Calculated properties

Mn3Ba2As2O2 (space group I4/mmm), (100) slab, slab thickness = 7.8 Å
functional: TM
remark: not the ground state; doubtful: it includes the strain energy of another functional's geometry
surface energy σ: 1.05 J/m²

Ni2ZrSi2 (space group I4/mmm), vanadium atom occupying a Zr lattice site, 1 out of 5
functional: LDA
near-Fermi-level density of states (DOS, window half-width ≈ 0.4 eV): 0.649 states/eV per atom
total spin moment per cell: 0.000 μ_B
maximum spin magnetic moment on a single atom: 0.000 μ_B

Sc3ZnGa2 (space group P4/mmm), neutral Ga vacancy, 24-atom cell
functional: r²SCAN
average outward displacement of the defect's nearest neighbors: -0.065 Å
max. displacement of host atoms: 0.106 Å

L21 AlFeCo2, Cu atom occupying an Al lattice site (Cu_Al), 1 out of 8
functional: PBEsol
near-Fermi-level density of states (DOS, window half-width ≈ 0.4 eV): 0.470 states/eV per atom
near-E_F spin polarization: -1.07 %
total spin moment per cell: 38.17 μ_B
maximum spin magnetic moment on a single atom: 2.709 μ_B

SbSeCl (space group R-3m), nanosheet, number of layers: 3
functional: LDA
electron effective mass: 0.18 m0

AlGa3B4N8 (space group Cm), neutral N monovacancy (V_N) (site 5 of 6), 32-atom supercell
functional: r²SCAN
total spin moment per cell: 1 μ_B
maximum spin magnetic moment on a single atom: 0.075 μ_B

Pb5SSe2Te2 (space group Imm2), (010) slab, slab thickness = 9.3 Å
functional: HSE06
E_vac − E_VBM: 4.69 eV

L12 Pt3In (space group Pm-3m), Ga substituting for Pt, 1 in 24
functional: r²SCAN
lattice parameter along the a axis: 4.015 Å
mean distance between the dopant and its 12 nearest neighbours: 2.813 Å
volumetric strain based on volume per atom: 0.034 %

Hf4NbC5 (space group C2/m), neutral Hf vacancy (site 1 of 2), 30-atom cell
functional: TM
near-Fermi-level density of states (DOS, window half-width ≈ 0.4 eV): 0.338 states/eV per atom

Mn2NbHf (space group Fm-3m), neutral Nb monovacancy (V_Nb), 32-atom supercell
functional: PBEsol
average outward displacement of the defect's nearest neighbors: 0.087 Å
max. displacement of host atoms: 0.103 Å

Y3Si (space group Pnma)
functional: HSE06
remark: doubtful: it includes the strain energy of another functional's geometry
enthalpy of formation: -0.51 eV atom⁻¹

CuAg6Au5 (space group Immm)
functional: PET-OMat-S (machine-learned potential)
bulk modulus K: 108 GPa

RuKO3 (space group R-3m), Ir atom occupying a Ru lattice site (Ir_Ru), 1 out of 8
functional: HSE06
energy of substitution: 1.39 eV

Hf3NbAl2C2 (space group P3m1), (11-20) surface, 4.8 Å film
functional: r²SCAN
near-Fermi-level density of states (DOS, window half-width ≈ 0.2 eV): 0.691 states/eV per atom

Ga2Cu4ZrSc (space group P-6m2)
functional: PET-MAD-S 1.6 (machine-learned potential)
atomic volume: 15.1 Å³/atom

IrGeSe, (001) film, about 14 Å thick (on the ordered crystal's own axes)
functional: HISS
E_vac − E_F: 4.84 eV

rutile SnO2 (space group P42/mnm), (101) surface, 13.3 Å film
functional: PBEsol
surface energy σ: 1.57 J/m²

AgSr4 (space group Pm-3m)
functional: r²SCAN
near-Fermi-level density of states (DOS, window half-width ≈ 0.4 eV): 1.014 states/eV per atom

GaTi3C (space group R-3m), Al atom occupying a Ga lattice site (Al_Ga), 1 out of 7
functional: r²SCAN
energy of substitution: 0.19 eV

Zr2S3Se (space group Pmn21)
functional: r²SCAN+D3(BJ)
atomic volume: 23.8 Å³/atom

AlB2-type YB2, Ba atom occupying an Y lattice site (Ba_Y), 1 out of 8
functional: HSE06
near-Fermi-level density of states (DOS, window half-width ≈ 0.4 eV): 0.278 states/eV per atom

Al5CuTi (space group R3m)
functional: r²SCAN
lattice parameter along the a axis: 2.812 Å
length of lattice vector c: 47.34 Å

Sn2CaK2S4 (space group C2/m), (100) slab, slab thickness = 6.5 Å
functional: HSE06
electron affinity: 2.30 eV

In2Pd4CaSr (space group P-6m2), neutral antisite In on the Ca sublattice (In_Ca), 32-atom supercell
functional: r²SCAN
near-Fermi-level density of states (DOS, window half-width ≈ 0.4 eV): 0.434 states/eV per atom